DFT results

| Crystal | Case | Functional | Remark | ⁶⁷Zn NMR quadrupolar coupling parameter C_Q [MHz] |
|---|---|---|---|---|
| amorphous InGaZnO4 | Zn atom (bonded to 5 O; 3.47 Å from the defect) at interstitial H (charge -1; as a hydroxyl; nearest metals Zn at 2.5 Å, Zn at 2.6 Å, In at 2.6 Å, In at 2.8 Å and Ga at 2.9 Å) | HSE06 on r2SCAN geometries | such values missed their lab check; a learned potential made the glass; metals trap two of the electrons, and in HSE06 such forms are almost never as stable as charge +1; includes a lasting rearrangement of the glass | 18.3 |